compound	space group	system	theory	result
LiEuH3	Pm-3m	U: 5, valence: 2	r2SCAN+U, with Eu²⁺ and U = 5 eV	position of the highest occupied 4f level (r2SCAN+U) -1.4 eV; bottom of the unoccupied 4f states (r2SCAN+U) 8.8 eV
A-type Eu2O3	P-3m1	U: 5, valence: 3	r2SCAN+U, with Eu³⁺ and U = 5 eV	position of the highest occupied 4f level (r2SCAN+U) -3.7 eV; bottom of the unoccupied 4f states (r2SCAN+U) 2.1 eV
Ag1 Ho1 Se2	No. 19	U: 5, valence: 3	r2SCAN+U, with Ho³⁺ and U = 5 eV	position of the highest occupied 4f level (r2SCAN+U) -5.9 eV; bottom of the unoccupied 4f states (r2SCAN+U) 2.2 eV
GdN	Fm-3m	U: 5, valence: 3	r2SCAN+U, with Gd³⁺ and U = 5 eV	position of the highest occupied 4f level (r2SCAN+U) -6.1 eV; bottom of the unoccupied 4f states (r2SCAN+U) 5.5 eV
M'-GdTaO4	-	U: 5, valence: 3	r2SCAN+U, with Gd³⁺ and U = 5 eV	position of the highest occupied 4f level (r2SCAN+U) -4.5 eV; bottom of the unoccupied 4f states (r2SCAN+U) 7.3 eV
hexagonal Gd2O3	-	U: 5, valence: 3	r2SCAN+U, with Gd³⁺ and U = 5 eV	position of the highest occupied 4f level (r2SCAN+U) -4.9 eV; bottom of the unoccupied 4f states (r2SCAN+U) 6.8 eV
C2 Gd1 Ni1	No. 38	U: 5, valence: 3	r2SCAN+U, with Gd³⁺ and U = 5 eV	position of the highest occupied 4f level (r2SCAN+U) -8.0 eV; bottom of the unoccupied 4f states (r2SCAN+U) 3.7 eV
Ac3 Eu1 O4 Se2	No. 156	U: 5, valence: 3	r2SCAN+U, with Eu³⁺ and U = 5 eV	position of the highest occupied 4f level (r2SCAN+U) -5.2 eV; bottom of the unoccupied 4f states (r2SCAN+U) 0.5 eV
Cu1 Lu1 Se3 Yb1	No. 63	U: 5, valence: 2	r2SCAN+U, with Yb²⁺ and U = 5 eV	position of the highest occupied 4f level (r2SCAN+U) -0.4 eV
double perovskite Sr2YbSbO6	-	U: 5, valence: 3	r2SCAN+U, with Yb³⁺ and U = 5 eV	position of the highest occupied 4f level (r2SCAN+U) -2.6 eV; bottom of the unoccupied 4f states (r2SCAN+U) 3.4 eV
Yb2PdGe6	Amm2	U: 5, valence: 2	r2SCAN+U, with Yb²⁺ and U = 5 eV	position of the highest occupied 4f level (r2SCAN+U) -0.8 eV
Bi5 Dy3 Ti1	No. 193	U: 5, valence: 3	r2SCAN+U, with Dy³⁺ and U = 5 eV	position of the highest occupied 4f level (r2SCAN+U) -5.7 eV; bottom of the unoccupied 4f states (r2SCAN+U) 0.7 eV
Ca2 Eu1 O3	No. 164	U: 5, valence: 2	r2SCAN+U, with Eu²⁺ and U = 5 eV	position of the highest occupied 4f level (r2SCAN+U) 2.2 eV; bottom of the unoccupied 4f states (r2SCAN+U) 12.5 eV
YbOI	P4/nmm	U: 5, valence: 3	r2SCAN+U, with Yb³⁺ and U = 5 eV	position of the highest occupied 4f level (r2SCAN+U) -4.9 eV; bottom of the unoccupied 4f states (r2SCAN+U) 1.3 eV
alpha-EuB3O6	-	U: 5, valence: 3	r2SCAN+U, with Eu³⁺ and U = 5 eV	position of the highest occupied 4f level (r2SCAN+U) -4.0 eV; bottom of the unoccupied 4f states (r2SCAN+U) 1.6 eV
B1 Lu1 O5 Yb2	No. 10	U: 5, valence: 2	r2SCAN+U, with Yb²⁺ and U = 5 eV	position of the highest occupied 4f level (r2SCAN+U) -0.4 eV